{"formula": "adsorbed Ti monomer on compressively strained W(110) (3%, biaxial)", "xc": "RPBE", "remark": "the same calculation in r2SCAN+rVV10 missed its lab check on metal adatoms", "adsorption energy from the free atom (negative if bound) [eV]": -4.891}
{"formula": "rutile GeO2", "sg": "P42/mnm", "case": "substitutional Bi on the Ge site (Bi_{Ge}), dopant-favourable growth limit, (Δμ_Bi, Δμ_Ge) = (-1.87, -3.25) eV with respect to the elements", "xc": "r²SCAN with HSE06 band edges", "remark": "not checked against measurements", "formation energy with Fermi level at valence band top (charge +1) [eV]": 0.88, "formation energy with Fermi level at valence band top (charge 0) [eV]": 3.62, "formation energy with Fermi level at valence band top (charge -1) [eV]": 6.71, "formation energy with Fermi level in mid gap [eV]": 2.75}
{"formula": "third transition state in the aqueous cleavage of the Si-O bond of Si(OH)F2-OSi(OH)3 (a cluster model of SiO2) by HF with H3PO4", "case": "3 further explicit waters, etchant at 1 mol/L, its parts already together, associative path; at this point: Si-O breaks", "xc": "B3LYP-D4/C-PCM", "Si-O distance (bond to the leaving group) [Å]": 2.190, "magnitude of the imaginary frequency [cm-1]": 124}
{"formula": "hydroxylated m-HfO2(001) with 7.6 bridging OH/nm²", "case": "band of the Mo-Cl stretch of Cl bonded to Mo (one mode per cell) at the reacting site before the step O-H* + O-MoO2Cl* → (O)2MoO2* + HCl (earlier: MoO2Cl2 binds at O-H and loses Cl as HCl), A_cell = 1.1 nm²", "xc": "PBEsol", "remark": "not checked against measurements; less sure, as it couples to atoms that were held", "infrared intensity (per cell, field normal to the surface) [km/mol]": 11}
{"formula": "an O vacancy with added H near the interface of amorphous HfO2 on amorphous InGaZnO4", "case": "0.8 Å into the amorphous InGaZnO4 from interface 1", "xc": "HISS", "remark": "one site in one model; includes a wider rearrangement of the stack; the passivant doesn't stay bonded at the defect; not checked against measurements", "binding energy (positive if bound) relative to a free H atom (charge +1 before and after) [eV]": 3.72}
{"formula": "bare Ti(0001) surface", "case": "reaction H2O → OH* + H* (dissociative adsorption), lateral cell area of 1.19 nm²", "xc": "r²SCAN+rVV10", "remark": "r2SCAN+rVV10's magnetism here may be an artefact", "zero-point correction to the activation barrier (from the adsorbed state) [eV]": -0.11, "zero-point correction to the transition-state energy (relative to the separated reactants) [eV]": -0.05, "zero-point correction to the adsorption energy before reaction [eV]": 0.07, "zero-point correction to the reaction energy (from the separated reactants to the product) [eV]": -0.02}
{"formula": "2D heterojunction of monolayer GaSe and polar α-In2Se3-structured monolayer Al2Se3", "case": "1×1/1×1 stacking, polar layer strained to match, polarization pointing toward GaSe on its tetrahedral side", "xc": "rev-vdW-DF2", "remark": "not checked against measurements", "electrostatic potential step (vacuum above minus below) [V]": 1.647}
{"formula": "pyridine adsorbed on Cu(100), with half a layer of Cl in fourfold hollows (c(2×2))", "case": "molecularly adsorbed at 0.99 per nm²", "xc": "r²SCAN+rVV10", "net Bader charge on the adsorbate [e]": 0.01, "work function change on adsorption [eV]": -0.03}